| Formula | Symmetry | Theory | Result |
|---|---|---|---|
| Be$_2$BiRbF$_8$ | R32 | DFT-r2SCAN | m$_e$* (DOS) 9.3 m0; effective density of states for electrons at room temperature 7.2e+20 cm⁻³; energy separation to the next conduction band 0.28 eV; effective mass of holes 11 m0; hole DOS effective mass 14 m0; N$_v$ at room temperature 1.3e+21 cm⁻³ |
| Ga$_2$CuAsTe$_2$ | I$\bar{4}$m2 | r2SCAN+rVV10 | m$_e$* (DOS) 0.060 m0; effective density of states for electrons at room temperature 3.7e+17 cm⁻³; energy separation to the next conduction band 0.63 eV; effective mass of holes 0.36 m0; hole DOS effective mass 0.91 m0; N$_v$ at room temperature 2.2e+19 cm⁻³ |
| CsRb2KV2O7 | C2/m, monoclinic | DFT-r2SCAN | m$_e$* (DOS) 4.3 m0; effective density of states for electrons at room temperature 2.3e+20 cm⁻³; energy separation to the next conduction band 0.00 eV; effective mass of holes 8.5 m0; hole DOS effective mass 6.1 m0; N$_v$ at room temperature 3.8e+20 cm⁻³ |
| NaK$_2$As | P6$_3$/mmc | r2SCAN+rVV10 | m$_e$* (DOS) 0.15 m0; effective density of states for electrons at room temperature 1.5e+18 cm⁻³; energy separation to the next conduction band 2.10 eV; effective mass of holes 2.5 m0; hole DOS effective mass 3.9 m0; N$_v$ at room temperature 1.9e+20 cm⁻³ |
| C$_8$H$_7$BrN$_2$ | P2$_1$/c | r2SCAN+rVV10 | m$_e$* (DOS) 4.6 m0; effective density of states for electrons at room temperature 2.5e+20 cm⁻³; energy separation to the next conduction band 0.00 eV; effective mass of holes 17 m0; hole DOS effective mass 11 m0; N$_v$ at room temperature 9.1e+20 cm⁻³ |
| Ca2(PO4)Br | Pbcm | DFT-r2SCAN | m$_e$* (DOS) 0.50 m0; effective density of states for electrons at room temperature 8.8e+18 cm⁻³; energy separation to the next conduction band 0.60 eV; effective mass of holes 1.2 m0; hole DOS effective mass 8.0 m0; N$_v$ at room temperature 5.6e+20 cm⁻³ |
| Sr3Cu2O4Br2 | I4/mmm | r2SCAN+rVV10 | m$_e$* (DOS) 2.8 m0; effective density of states for electrons at room temperature 1.2e+20 cm⁻³; splitting between the lowest CB and the next like-spin CB 0.00 eV; effective mass of holes 0.52 m0; hole DOS effective mass 2.8 m0; N$_v$ at room temperature 1.2e+20 cm⁻³ |
| Pr2CuO4 (praseodymium cuprate) | Cmce, orthorhombic | DFT-r2SCAN | m$_e$* (DOS) 3.9 m0; effective density of states for electrons at room temperature 2e+20 cm⁻³; splitting between the lowest CB and the next like-spin CB 2.75 eV; effective mass of holes 1.5 m0; hole DOS effective mass 5.4 m0; N$_v$ at room temperature 3.1e+20 cm⁻³ |